Calculated properties

compound; system; theory; remark; result
bare (0001) face of ruthenium; "reaction Hf(NMe2)4 → C8H23HfN4* + H* (by C-H scission; Hf(NMe2)4 = tetrakis(dimethylamido)hafnium) at a full inhibitor layer of iodoethane (bound by EtI → C2H4* + I* + ½ H2; 2.5 per nm²), lateral cell area 1.57 nm², under 10 Pa of gas"; transition-state theory on r2SCAN+rVV10; "not checked against measurements; with estimated vibrations"; "Arrhenius parameter E_a for the rate constant from the adsorbed state at 250 °C 0.60 eV; log10(ν / s⁻¹) of the reaction out of the adsorbed state at 250 °C 8.6; log10(k/s⁻¹) from the adsorbed state at 250 °C 2.9; log10 of the rate constant of the reverse reaction in s⁻¹ at 250 °C 10.7; log10 of the fraction of impinging molecules that react at 250 °C -7.6"
amorphous SiO2 with 4.1 OH per nm²; "reaction O-H* + SiH2(NEt2)2 → O-SiH2(NEt2)* + HNEt2 (SiH2(NEt2)2 = bis(diethylamino)silane) at a full inhibitor layer of (dimethylamino)trimethylsilane (bound by SiMe3(NMe2) + H* → SiC3H9* + C2H7N; 2.8 per nm²), less one molecule per cell,, 1.45 nm² cell, gas at 10 Pa"; transition-state theory on r2SCAN+rVV10; "not checked against measurements; one patch of a glass that a learned potential made; the slab has a lower form; with estimated vibrations"; "Arrhenius parameter E_a for the rate constant from the adsorbed state at 250 °C 0.56 eV; log10(ν / s⁻¹) of the reaction out of the adsorbed state at 250 °C 11.2; log10(k/s⁻¹) from the adsorbed state at 250 °C 5.8; log10 of the rate constant of the reverse reaction in s⁻¹ at 250 °C 2.4; log10 of the fraction of impinging molecules that react at 250 °C -7.3"
amorphous Ta2O5 surface bearing 4.7 OH groups per nm²; reaction O-H* + HfCp2Cl2 → O-Hf(C5H5)2Cl* + HCl (HfCp2Cl2 = dichlorobis(cyclopentadienyl)hafnium), lateral cell area 1.27 nm², under 10 Pa of gas; transition-state theory on rev-vdW-DF2//r2SCAN+rVV10; "this method missed its lab check on sticking probabilities; one patch of a glass that a learned potential made; the slab has a lower form; with estimated vibrations"; "Arrhenius parameter E_a for the rate constant from the adsorbed state at 250 °C 0.55 eV; log10(k/s⁻¹) from the adsorbed state at 250 °C 6.1; log10 of the rate constant of the reverse reaction in s⁻¹ at 250 °C 10.8; log10 of the fraction of impinging molecules that react at 250 °C -1.0"
amorphous Si3N4 film surface with NH2 and NH site densities of 4.3 and 4.3 nm⁻², respectively; "reaction N-H* + Hf(NMe2)4 → N-Hf(NMe2)3* + HNMe2 (Hf(NMe2)4 = tetrakis(dimethylamido)hafnium) at a full inhibitor layer of HCOOH (bound by HCOOH + NH2* → CHO2* + NH3; 4.3 per nm²), less one molecule per cell,, lateral cell area 1.16 nm², under 10 Pa of gas"; transition-state theory on rev-vdW-DF2//r2SCAN+rVV10; "not checked against measurements; an unconfirmed saddle; its edge-sharing tetrahedra may be unusually reactive; one patch of a glass that a learned potential made; the slab has a lower form; with estimated vibrations"; "Arrhenius parameter E_a for the rate constant from the adsorbed state at 250 °C 0.79 eV; log10(k/s⁻¹) from the adsorbed state at 250 °C 5.5; log10 of the rate constant of the reverse reaction in s⁻¹ at 250 °C 8.2; log10 of the fraction of impinging molecules that react at 250 °C -8.6"
pristine TiN(100); "reaction [C4H7O]* + Ru(chd)(CO)3 → [C4H7O]Ru(chd)(CO)2* + CO (Ru(chd)(CO)3 = tricarbonyl(1,3-cyclohexadiene)ruthenium) at a full inhibitor layer of butanal (bound by butanal → C4H7O* + ½ H2; 5.6 per nm²), lateral cell area 1.78 nm², under 10 Pa of gas"; transition-state theory on optB88-vdW//r2SCAN+rVV10; "not checked against measurements; from a constrained structure, not a true saddle; its electronic state is in doubt; with estimated vibrations"; "Arrhenius parameter E_a for the rate constant from the adsorbed state at 250 °C 4.81 eV; log10(k/s⁻¹) from the adsorbed state at 250 °C -35.0"
bare (111) face of copper; "reaction HfCp(NMe2)3 → C11H22HfN3* + H* (by C-H scission; HfCp(NMe2)3 = (cyclopentadienyl)tris(dimethylamido)hafnium) at a full inhibitor layer of pivalic acid (bound by tBuCOOH → C5H9O2* + ½ H2; 3.4 per nm²), less one molecule per cell,, lateral cell area 1.48 nm², under 10 Pa of gas"; transition-state theory on rev-vdW-DF2//r2SCAN+rVV10; "not checked against measurements; an unconfirmed saddle; the inhibitors move aside, over an unknown barrier; with estimated vibrations"; "Arrhenius parameter E_a for the rate constant from the adsorbed state at 250 °C 1.49 eV; log10(k/s⁻¹) from the adsorbed state at 250 °C -1.6; log10 of the rate constant of the reverse reaction in s⁻¹ at 250 °C 5.8; log10 of the fraction of impinging molecules that react at 250 °C -12.9"
clean p(2×2)-reconstructed Si(100) surface with asymmetric dimers; reaction PH3 → PH2* + H*, lateral cell area 1.18 nm², under 10 Pa of gas; transition-state theory on r2SCAN+rVV10; "this method missed its lab check on sticking probabilities; a lower path may exist"; "Arrhenius parameter E_a for the rate constant from the adsorbed state at 250 °C 0.32 eV; log10(ν / s⁻¹) of the reaction out of the adsorbed state at 250 °C 12.4; log10(k/s⁻¹) from the adsorbed state at 250 °C 9.3; log10 of the rate constant of the reverse reaction in s⁻¹ at 250 °C -0.2; log10(r_fwd / s⁻¹) per site at 250 °C, reverse reaction neglected 4.6"
bare (110) face of molybdenum; "reaction [C4H7O]* + Mo(cht)(CO)3 → [C4H7O]Mo(cht)(CO)2* + CO (Mo(cht)(CO)3 = tricarbonyl(cycloheptatriene)molybdenum) at a full inhibitor layer of butanal (bound by butanal → C4H7O* + ½ H2; 5.9 per nm²), lateral cell area 1.54 nm², under 10 Pa of gas"; transition-state theory on optB88-vdW//r2SCAN+rVV10; "not checked against measurements; from a constrained structure, not a true saddle; with estimated vibrations"; "Arrhenius parameter E_a for the rate constant from the adsorbed state at 250 °C 3.76 eV; log10(k/s⁻¹) from the adsorbed state at 250 °C -26.5; log10 of the fraction of impinging molecules that react at 250 °C -38.6"
bare (110) face of tungsten; "reaction MoCl5 → MoCl4* + Cl* at a full inhibitor layer of 1,3-dimethylimidazol-2-ylidene (bound by IMe → C5H7N2* + ½ H2; 3.4 per nm²), lateral cell area 1.48 nm², under 10 Pa of gas"; transition-state theory on r2SCAN+rVV10; "not checked against measurements; an unconfirmed saddle; the inhibitors move aside, over an unknown barrier; with estimated vibrations"; "Arrhenius parameter E_a for the rate constant from the adsorbed state at 400 °C 0.28 eV; log10(ν / s⁻¹) of the reaction out of the adsorbed state at 400 °C 13.2; log10(k/s⁻¹) from the adsorbed state at 400 °C 11.1; log10 of the rate constant of the reverse reaction in s⁻¹ at 400 °C 9.5; log10(r_fwd / s⁻¹) per site at 400 °C, reverse reaction neglected 4.1"
amorphous HfO2 surface bearing 6.7 OH groups per nm²; "reaction O-H* + Hf(NMe2)4 → O-Hf(NMe2)3* + HNMe2 (Hf(NMe2)4 = tetrakis(dimethylamido)hafnium) at a full inhibitor layer of 1,2,4-triazole (bound by triazole + OH* → C2H2N3* + H2O; 4.2 per nm²), less one molecule per cell,, lateral cell area 1.19 nm², under 10 Pa of gas"; transition-state theory on r2SCAN+rVV10; "not checked against measurements; from a constrained structure, not a true saddle; one patch of a glass that a learned potential made; the top may be a constrained point on the way into the layer; with estimated vibrations"; "Arrhenius parameter E_a for the rate constant from the adsorbed state at 250 °C 0.53 eV; log10(ν / s⁻¹) of the reaction out of the adsorbed state at 250 °C 13.1; log10(k/s⁻¹) from the adsorbed state at 250 °C 7.9; log10 of the rate constant of the reverse reaction in s⁻¹ at 250 °C 3.8; log10 of the fraction of impinging molecules that react at 250 °C -6.9"
Cu2O(100) with 5.6 bridging OH per nm² (a model of copper's native oxide); reaction O-H* + WF6 → O-WF5* + HF, 1.43 nm² cell, gas at 10 Pa; transition-state theory on r2SCAN+rVV10; this method missed its lab check on sticking probabilities; "Arrhenius parameter E_a for the rate constant from the adsorbed state at 250 °C 0.52 eV; log10(ν / s⁻¹) of the reaction out of the adsorbed state at 250 °C 12.9; log10(k/s⁻¹) from the adsorbed state at 250 °C 7.9; log10 of the rate constant of the reverse reaction in s⁻¹ at 250 °C -0.3; log10 of the fraction of impinging molecules that react at 250 °C -2.1"
amorphous TiO2 with 4.1 OH per nm²; "reaction O-H* + Hf(NMe2)4 → O-Hf(NMe2)3* + HNMe2 (Hf(NMe2)4 = tetrakis(dimethylamido)hafnium) at a full inhibitor layer of (dimethylamino)trimethylsilane (bound by SiMe3(NMe2) + H* → SiC3H9* + C2H7N; 3.4 per nm²), less one molecule per cell,, 1.46 nm² cell, gas at 10 Pa"; transition-state theory on rev-vdW-DF2//r2SCAN+rVV10; "not checked against measurements; one patch of a glass that a learned potential made; with estimated vibrations"; "Arrhenius parameter E_a for the rate constant from the adsorbed state at 250 °C 0.07 eV; log10(k/s⁻¹) from the adsorbed state at 250 °C 8.5; log10 of the rate constant of the reverse reaction in s⁻¹ at 250 °C 4.2; log10 of the fraction of impinging molecules that react at 250 °C -3.9"
amorphous Al2O3 surface bearing 7.2 OH groups per nm²; "reaction O-H* + WCl5 → O-WCl4* + HCl at a full inhibitor layer of acetic acid (bound by AcOH + OH* → C2H3O2* + H2O; 5.4 per nm²), lateral cell area 1.11 nm², under 10 Pa of gas"; transition-state theory on rev-vdW-DF2//r2SCAN+rVV10; "not checked against measurements; a surface atom is drawn up, over an unknown barrier; an unconfirmed saddle; one patch of a glass that a learned potential made; other bonds change too; the reference layer relaxed to a lower form; the slab has a lower form; with estimated vibrations"; "Arrhenius parameter E_a for the rate constant from the adsorbed state at 400 °C 2.77 eV; log10(k/s⁻¹) from the adsorbed state at 400 °C -6.9; log10 of the fraction of impinging molecules that react at 400 °C -18.0"
bare C54-TiSi2(001); "reaction MoO2Cl2 → MoOCl2* + O* at a full inhibitor layer of pyridine (bound by pyridine → C5H4N* + H*; 3.8 per nm²), 1.57 nm² cell, gas at 10 Pa"; transition-state theory on r2SCAN+rVV10; "not checked against measurements; a lower path may exist; from a constrained structure, not a true saddle; the adsorbed precursor is ionized, so this holds only at about one per cell; the rate leaves out the wait in a deeper state, so may be far too fast; the slab has a lower form; the top may be a constrained point on the way into the layer; with estimated vibrations"; "Arrhenius parameter E_a for the rate constant from the adsorbed state at 400 °C 0.27 eV; log10(ν / s⁻¹) of the reaction out of the adsorbed state at 400 °C 12.2; log10(k/s⁻¹) from the adsorbed state at 400 °C 10.2; log10(r_fwd / s⁻¹) per site at 400 °C, reverse reaction neglected 4.2"
clean p(2×2)-reconstructed Ge(100) surface with asymmetric dimers; reaction PCl3 → PCl2* + Cl*, lateral cell area 1.28 nm², under 10 Pa of gas; transition-state theory on rev-vdW-DF2//r2SCAN+rVV10; "this method missed its lab check on sticking probabilities; a lower path may exist"; "Arrhenius parameter E_a for the rate constant from the adsorbed state at 250 °C 0.18 eV; log10(k/s⁻¹) from the adsorbed state at 250 °C 11.3; log10 of the rate constant of the reverse reaction in s⁻¹ at 250 °C -0.9; log10(r_fwd / s⁻¹) per site at 250 °C, reverse reaction neglected 4.1"
wurtzite CoO(0001) with 5.7 bridging OH per nm² (a model of cobalt's native oxide); "reaction Ru(EtCp)2 → C14H17Ru* + H* (by C-H scission; Ru(EtCp)2 = bis(ethylcyclopentadienyl)ruthenium) at a full inhibitor layer of aniline (bound by aniline + OH* → C6H6N* + H2O; 3.6 per nm²), 1.40 nm² cell, gas at 10 Pa"; transition-state theory on r2SCAN+rVV10; "not checked against measurements; an unconfirmed saddle; with estimated vibrations"; "Arrhenius parameter E_a for the rate constant from the adsorbed state at 250 °C 1.55 eV; log10(ν / s⁻¹) of the reaction out of the adsorbed state at 250 °C 13.2; log10(k/s⁻¹) from the adsorbed state at 250 °C -1.8; log10(r_fwd / s⁻¹) per site at 250 °C, reverse reaction neglected -9.7"
amorphous Si2N2O with 1.7 NH2, 3.4 OH and 3.4 NH per nm²; "reaction O-H* + MoO2Cl2 → O-MoO2Cl* + HCl at a full inhibitor layer of (dimethylamino)trimethylsilane (bound by SiMe3(NMe2) + H* → SiC3H9* + C2H7N; 2.5 per nm²), 1.18 nm² cell, gas at 10 Pa"; transition-state theory on rev-vdW-DF2//r2SCAN+rVV10; "not checked against measurements; its edge-sharing tetrahedra may be unusually reactive; one patch of a glass that a learned potential made; the slab has a lower form; with estimated vibrations"; "Arrhenius parameter E_a for the rate constant from the adsorbed state at 400 °C 1.36 eV; log10(k/s⁻¹) from the adsorbed state at 400 °C 0.9; log10 of the rate constant of the reverse reaction in s⁻¹ at 400 °C 12.2; log10 of the fraction of impinging molecules that react at 400 °C -13.9"
a-WO3 surface (4.1 OH nm⁻²) representing the native oxide of tungsten; "reaction O-H* + Ru(EtCp)2 → O-Ru(EtCp)* + EtCpH (Ru(EtCp)2 = bis(ethylcyclopentadienyl)ruthenium) at a full inhibitor layer of acetic acid (bound by AcOH + OH* → C2H3O2* + H2O; 3.4 per nm²), lateral cell area 1.46 nm², under 10 Pa of gas"; transition-state theory on optB88-vdW//r2SCAN+rVV10; "not checked against measurements; from a constrained structure, not a true saddle; one patch of a glass that a learned potential made; with estimated vibrations"; "Arrhenius parameter E_a for the rate constant from the adsorbed state at 250 °C 2.76 eV; log10(k/s⁻¹) from the adsorbed state at 250 °C -13.4; log10 of the rate constant of the reverse reaction in s⁻¹ at 250 °C -1.2; log10 of the fraction of impinging molecules that react at 250 °C -21.4"